Calculated properties

crystal  case  functional  remark  isotropic As-75 hyperfine coupling of the atom with the most spin (charge state +1) [MHz]
As dangling bond (backed by two Ga) with O in place of the As near the interface of Al2O3 on As-terminated GaAs(001)  0.7 Å deep in GaAs, interface 1, top As-terminated GaAs(001)/Al2O3 interface  HSE06  one site in one model; this method missed its lab check  88.2